Computed values

Calculations on wurtzite ZnO with Ca on 25% of the cation sites ((0001) film at +2% biaxial strain, one quasi-random Zn36Ca12O48 cell, single domain) with r2SCAN+rVV10 yield a clamped-ion piezoelectric constant e33 of -0.46 C/m², an internal-strain part of the piezoelectric constant e33 of 2.41 C/m² and a clamped-ion elastic constant C33 of 233 GPa. Calculations on polar orthorhombic (space group No. 29) HfO2 co-substituted with La (3.12% of cation sites) and Y (3.12% of cation sites) plus compensating O-site vacancies (1.56% of O sites) (cell and ions relaxed to zero stress, single Hf30LaYO63 SQS cell, single-domain state, 1 along the long axis, 3 along P measured from the fluorite phase) with r2SCAN+rVV10 yield a clamped-ion piezoelectric constant e33 of 0.58 C/m², an internal-strain part of the piezoelectric constant e33 of -2.06 C/m² and a clamped-ion elastic constant C33 of 437 GPa.